clean W(110), reaction Hf(NMe2)4 → C8H23HfN4* + H* (by C-H scission; Hf(NMe2)4 = tetrakis(dimethylamido)hafnium) at a full inhibitor layer of pyridine (bound by pyridine → C5H4N* + ½ H2; 4.7 per nm²), less one molecule per cell,, 1.48 nm² cell, gas at 10 Pa by transition-state theory on optB88-vdW//r²SCAN+rVV10 (remark: not checked against measurements; assumes that the H is carried off; the inhibitors move aside, over an unknown barrier; with estimated vibrations) → lg(r_net / s⁻¹) per site, competing pathways excluded, T = 150 °C -12.6, lg(r_net / s⁻¹) per site, competing pathways excluded, T = 250 °C -11.5, lg(r_net / s⁻¹) per site, competing pathways excluded, T = 350 °C -10.7
a-HfO₂ (6.7 OH/nm²), reaction O-H* + Ru(EtCp)2 → O-Ru(EtCp)* + EtCpH (Ru(EtCp)2 = bis(ethylcyclopentadienyl)ruthenium) at a full inhibitor layer of bis(dimethylamino)dimethylsilane (bound by SiMe2(NMe2)2 + H* → SiC4H12N* + C2H7N; 1.7 per nm²), 1.19 nm² cell, gas at 10 Pa by transition-state theory on optB88-vdW//r²SCAN+rVV10 (remark: not checked against measurements; a surface atom is drawn up, over an unknown barrier; an unconfirmed saddle; one patch of a glass that a learned potential made; the separated products may be too high; with estimated vibrations) → lg(r_net / s⁻¹) per site, competing pathways excluded, T = 150 °C -32.6, lg(r_net / s⁻¹) per site, competing pathways excluded, T = 250 °C -26.7, lg(r_net / s⁻¹) per site, competing pathways excluded, T = 350 °C -22.7